First-principles data

Within r²SCAN, the LaPSZn(11-20) surface (space group #166) (6.5 Å film) is found to have a surface energy of 0.58 J/m^2. Within HSE, the CdTe4Zn3(11-20) surface (space group #160) (4.4 Å film) is found to have a surface energy of 0.19 J/m^2. Within DFT-LDA, the (010) surface of RuAl2 (space group Fddd) (8.0 Å film) (remark: doubtful: it includes the strain energy of another functional's geometry) is found to have a surface energy of 2.66 J/m^2. Within HISS, the (010) surface of Fe3Al2 (space group Fdd2) (9.2 Å film) (remark: doubtful: it includes the strain energy of another functional's geometry) is found to have a surface energy of 1.82 J/m^2. the IrTiZn2(110) surface (space group #216) (12.9 Å film) was studied in GGA-PBEsol (remark: doubtful: the cells may differ in a second way, such as a distortion that only some of them made, so their differences needn't come from the stated change), where its surface energy equals 1.72 J/m^2. Within PET-OMat-S (machine-learned potential), the RuSiTi(010) surface (space group #62) (5.9 Å film) is found to have a surface energy of 2.37 J/m^2. The (11-20) surface of Hf3O (space group P6322) (11.0 Å film) was studied in MACE-MPA-0 (machine-learned potential), where its surface energy equals 2.13 J/m^2. the Mg3Ni4Sc(110) surface (space group #123) (4.4 Å film) was studied in r²SCAN, where its surface energy equals 1.28 J/m^2. Within r2SCAN+D3(BJ)-ATM, the S4SeSr5(100) surface (space group #12) (18.4 Å film) is found to have a surface energy of 1.34 J/m^2. Within r²SCAN, the Cd4HgSe5(11-20) surface (space group #160) (6.5 Å film) is found to have a surface energy of 0.35 J/m^2. the GePd5PtSi2(010) surface (space group #38) (5.6 Å film) was studied in GGA-PBEsol, where its surface energy equals 1.76 J/m^2. Within r²SCAN, the (110) surface of MgY5Sc4 (space group P4/mmm) (9.7 Å film) (remark: doubtful: it includes the strain energy of another functional's geometry) is found to have a surface energy of 1.09 J/m^2. the Al2Sc(11-20) surface (space group #191) (13.4 Å film) was studied in mBEEF (remark: doubtful: it includes the strain energy of another functional's geometry), where its surface energy equals 1.27 J/m^2. Within r²SCAN, the Sn5Sr(010) surface (space group #71) (13.9 Å film) is found to have a surface energy of 0.63 J/m^2. Within r²SCAN, the LaP2Rh2(100) surface (space group #129) (10.4 Å film) is found to have a surface energy of 1.05 J/m^2. Within GGA-PBEsol, the BaCaPb(101) surface (space group #129) (13.3 Å film) is found to have a surface energy of 0.80 J/m^2. Within HISS, the Al2InNP2(100) surface (space group #119) (9.4 Å film) (remark: doubtful: it includes the strain energy of another functional's geometry) is found to have a surface energy of 0.76 J/m^2. the GaSnTi4(11-20) surface (space group #187) (6.9 Å film) was studied in rev-vdW-DF2 (remark: doubtful: it includes the strain energy of another functional's geometry), where its surface energy equals 1.70 J/m^2. the orthorhombic CoGeMn(001) surface (3.5 Å film) was studied in PET-OMat-S (machine-learned potential), where its surface energy equals 1.90 J/m^2. the Pb4SSeTe2(010) surface (space group #12) (8.8 Å film) was studied in r²SCAN, where its surface energy equals 0.27 J/m^2. Within PET-OMat-S (machine-learned potential), the (100) surface of Ti2RuCoSi2 (space group Pmn21) (7.6 Å film) is found to have a surface energy of 2.39 J/m^2. Within r²SCAN, the BaLaNiO6Ru(100) surface (space group #82) (11.1 Å film) is found to have a surface energy of 1.19 J/m^2. Within N12-SX, the (101) surface of Ga2Te5 (space group I4/m) (15.4 Å film) (remark: doubtful: it includes the strain energy of another functional's geometry) is found to have a surface energy of 0.23 J/m^2. the Ir8Pd(001) surface (space group #139) (7.7 Å film) was studied in GGA-PBEsol, where its surface energy equals 3.15 J/m^2. The (11-20) surface of Ti2C (space group P-3m1) (9.1 Å film) was studied in SevenNet-0 (machine-learned potential), where its surface energy equals 2.50 J/m^2. Within HISS, the (110) surface of ScHf4Rh5 (space group P4/mmm) (9.2 Å film) (remark: doubtful: it includes the strain energy of another functional's geometry) is found to have a surface energy of 1.45 J/m^2. the C14 Laves phase CaCd2(10-10) surface (5.1 Å film) was studied in r²SCAN, where its surface energy equals 0.73 J/m^2. the C2NbTa2W(11-20) surface (space group #156) (7.7 Å film) was studied in HSE (remark: doubtful: it includes the strain energy of another functional's geometry), where its surface energy equals 3.74 J/m^2. Within DFT-LDA, the (100) surface of NaAgF2 (space group C2/m) (5.4 Å film) (remark: doubtful: it includes the strain energy of another functional's geometry) is found to have a surface energy of 0.31 J/m^2. Within GGA-PBEsol, the OZnZr3(110) surface (space group #63) (6.5 Å film) is found to have a surface energy of 1.96 J/m^2. The (100) surface of LaMn2SiN (space group Cmcm) (3.8 Å film) was studied in PET-OMat-S (machine-learned potential) (remark: not the ground state), where its surface energy equals 1.46 J/m^2. Within PET-OMAD-S (machine-learned potential), the (001) surface of AgSbS2 (space group P2/c) (10.8 Å film) is found to have a surface energy of 0.22 J/m^2.